{"compound": "NbHF₄ + AlH₃ → NbH₂F₃ + AlH₂F (gas-phase ligand exchange)", "method": "PW6B95-D3(BJ)//ωB97X-D3(BJ)", "remark": "not checked against measurements", "enthalpy of reaction at 298 K [kJ mol⁻¹]": -15.6}
{"compound": "OH/H-terminated Si(100)-(2×1) (one of each per dimer, all OH on the same side of the dimer row)", "system": "band of the rock of CH3 bonded to C (mixed with the rock of CH3 bonded to N; the highest in wavenumber of 3 such; 2 modes per cell) at the reacting site after the step O-H* + Hf(NEtMe)4 → O-Hf(NEtMe)3* + HNEtMe, A_cell = 1.2 nm²", "method": "rev-vdW-DF2", "remark": "the product may have lower forms", "mean harmonic wavenumber weighted by IR intensity [cm⁻¹]": 1068}
{"compound": "amorphous HfO2 with 6.7 F per nm²", "system": "Ta atom (bonded to 5 Cl, and to F of the surface) of intact adsorbed TaCl5, coverage 0.84 per nm²", "method": "r2SCAN ΔSCF on r2SCAN+rVV10 geometries", "remark": "not checked against measurements; one small patch, and a learned potential made the glass; the surface is metastable, as it has a lower form; less sure, as electrons probably drifted into a level that the hole pulls down; less sure for a transition metal in a compound", "XPS chemical shift of Ta 4f7/2 vs. Ta bonded to 5 Cl in TaCl₅(g) [eV]": -0.26, "core-hole screening part of the Ta 4f7/2 CLS relative to Ta coordinated to 5 Cl in an isolated TaCl₅ molecule [eV]": -1.24}
{"compound": "atomic neon (one atom) on freestanding 1L 1H-MoTe₂ with one vacancy in the top Te sublayer", "method": "RPBE-D3(0) on r2SCAN+rVV10 geometries", "remark": "r2SCAN+rVV10 missed its lab check on the few such cases measured", "physisorption adsorption energy at the upper-surface minimum, negative if favorable [eV]": -0.060}